| Compound | Symmetry | Case | Functional | Remark | Only thermodynamically stable charge state [e] |
|---|---|---|---|---|---|
| zincblende gallium(III) arsenide | - | Er_Ga defect | DD-RSH-CAM | a further charge may be stable | 0.00 |
| tellurantimony (antimony(III) telluride) | - | P_Sb defect | DD-RSH-CAM | this method missed its lab check | 0.00 |
| zinc-blende InAs | F-43m | interstitial Ar | DD-RSH-CAM | a lower state may be missing; this method missed its lab check | 0.00 |
| 3C-SiC | F-43m | Ti on Si's site | DD-RSH-CAM | this method missed its lab check | 0.00 |
| In3AlAs4 | No. 215 | La_In defect, an ordered alloy | r2SCAN+rVV10 with HSE06 band edges | - | 0.00 |
| zinc-blende GeSi | F-43m | Zr on Ge's site | DFT-HSE06 | - | 0.00 |
| zinc-blende InP | F-43m | Sc on In's site | DD-RSH-CAM | - | 0.00 |
| GeSi3 | No. 115 | Pt_i defect, an ordered alloy | r2SCAN with HSE06 band edges | a lower state may be missing; a further charge may be stable; this method missed its lab check | 0.00 |